DFT-r2SCAN predicts that Ni9VMg2 (space group No. 123) (remark: doubtful: the average over energy may be far from the value at the Fermi level itself, and can even change the other way) has a density of states within about 0.4 eV of the Fermi energy of 0.668 states/eV per atom and a spin polarization P close to the Fermi level of -49.44 %. DFT (LDA) predicts that a neutral Mo vacancy defect (next to 2 S and 4 Se) in VMo3S6Se2 (space group No. 8) (24-atom cell) (remark: doubtful: the cell, or its vacuum, may be too small for this result) has a density of states within about 0.4 eV of the Fermi energy of 0.439 states/eV per atom.